BaCuNiP4 (I-4m2); DFT-LDA (remark: doubtful: it includes the strain energy of another functional's geometry); energy of mixing from BaNi2P4 and BaCu2P4 in the I4/mmm structure: -15.25 meV/atom